* InGaZnO₄ quenched into the amorphous state at 3 K ps⁻¹, In atom (bonded to 6 O; 2.94 Å from the defect) at interstitial H (charge -1; as H on metal; nearest metals Zn at 1.5 Å, Ga at 2.5 Å, Ga at 2.7 Å, In at 2.9 Å and Ga at 3.0 Å): HSE06 on r2SCAN geometries (remark: such values missed their lab check, which had only other elements; a learned potential made the glass; usually not the lowest form at this charge; includes a lasting rearrangement of the glass) quadrupole coupling C_Q of ¹¹⁵In 230 MHz